Simulation summary

Heusler FeCo2Ge in Fm-3m
functional: r²SCAN
remark: without LO-TO splitting
ω_max(Γ): 252 cm⁻¹